hexagonal YNbSe4 (space group No. 187)
functional: TPSS
remark: doubtful: it includes the strain energy of another functional's geometry
heat of formation: -0.94 eV/atom

tetragonal ordered Sn0.5Ge0.5P (space group No. 122)
functional: PET-MAD-S 1.6 (machine-learned potential)
heat of formation: 0.17 eV/atom